Computed values

Crystal	Case	Theory	Remark	Result
reaction SiHOCH(CH2N(CH3)2)(CH3)* → SiOCH(CH2N(CH3)2)(CH3)* + H* on Ni/Si-terminated NiSi(010) (axes b < a < c)	-	r2SCAN+rVV10//rev-vdW-DF2	the same calculation in rev-vdW-DF2 missed its lab check; the surface itself rearranges; the barrier may be too low, as DFT didn't follow the whole path	forward barrier E_a,fwd, referenced to the adsorbed reactant 0.71 eV
thermal ALD of Al3Sc on Al/Sc-terminated Al3Sc(111) from Sc(Me-amd)Cp2, then Al(CH3)3	doses: 10 Pa for 2 s then 100 Pa for 10 s, with 5 s purges, Me-amd: N,N'-dimethylacetamidinate	a mean-field microkinetic model on rev-vdW-DF2 (worse than guessing on published processes)	this model missed its lab check; the model has no sink for the precursor's carbon, so any that stays limits growth; no growth of Al3Sc, with solid C favoured; that may be false, as this functional puts deposition too far uphill; the co-reactant alone keeps depositing its own metal; not yet steady	net GPC (Al, 400 °C) 0.27 atoms/nm²; net GPC (Sc, 400 °C) 0.00 atoms/nm²
amorphous InGaO_x (In/Ga = 3/1)	O atom (bonded to 2 In and 2 Ga at 1.85 to 2.38 Å), no defects, quench #4	HSE06 on r2SCAN geometries	such values missed their lab check; a learned potential made the glass	electric quadrupole coupling constant C_Q of the O-17 nucleus 3.18 MHz
aqueous Si–N hydrolysis of the Si(OH)3-NH2 cluster model of SiN_x with water as the attacking species	1 further explicit water, in pure water, associative path	PBE0-D3(BJ)/SMD//B3LYP-D4	this method missed its lab check; ωB97M-V's Si-N barriers are far below those from measured etch rates	activation free energy at 25 °C (largest rise from the reactants or any earlier minimum) 59.2 kJ mol⁻¹; common logarithm of the transition-state theory (TST) rate per bond per second in pure water at 25 °C 2.4
bare α-Al2O3(0001)	C atom (in C8H24N4Ta; bonded to 3 H and N; one of 8 alike) of reacted Ta(NMe2)5 (split into C8H24N4Ta (on Al and O) and C2H6N (on Al)), coverage 0.73 per nm²	HSE06 ΔSCF on r2SCAN+rVV10 geometries	not checked against measurements; other products may be lower	core-level C 1s binding-energy shift (relative to C bonded to 3 H and N in gaseous Ta(NMe2)5) 0.36 eV
the gas-phase dissociation CH2=CMeCOOMe⁺ → CH3C(CH2)CO⁺ + OCH3	parent molecule: methyl methacrylate	ωB97M-V//ωB97X-D3(BJ)	not checked against measurements	E_diss at 0 K 1.42 eV
single W adatom on a pseudomorphic W overlayer one atomic layer thick on Ta(110)	-	RPBE	the same calculation in r2SCAN+rVV10 missed its lab check on metal adatoms; the added element's arrangement is assumed	adatom adsorption energy, E_ads = E(slab+atom) − E(slab) − E(atom) -6.462 eV
4H-SiC(0001) with a monolayer of H (one on each outermost Si atom)	etch step (*C)3SiH + H(g) → (*C)2SiH2 + *C• (H• breaking the Si-C back bond, from the Si side), 0.98 nm² supercell	transition-state theory on HSE06-D3(BJ)//r2SCAN+rVV10	this method missed its lab check on barriers; a lower path may exist; on the hexagonally stacked one of this polytype's two terraces; semilocal DFT tends to lower or remove radicals' barriers	log10 reaction rate (s⁻¹ per free site, from gas, 1 Torr, 25 °C) -7.5; log10 reaction rate (s⁻¹ per free site, from gas, 1 Torr, 250 °C) -2.2; log10 reaction rate (s⁻¹ per free site, from gas, 1 Torr, 600 °C) 0.6